Calculated properties

Compound, Symmetry, Case, Functional, Work function [eV]
tetragonal BaY₂O₂, "I4/mmm, tetragonal", "(101)-oriented surface, 7.7 Å film", v2-sregTM, 2.7
CaMgBi, -, "(100) film, about 9 Å thick (on the ordered crystal's own axes), with Sr for the outermost Ca", DFT-PBEsol, 3.5
monoclinic TiMoTaC₃, "C2/m, monoclinic", "(010)-oriented surface, 9.3 Å film", DFT-PBEsol, 4.3
tetragonal SrYSb, "I4/mmm, tetragonal", "(100)-oriented surface, 9.5 Å film", DFT-PBEsol, 3.1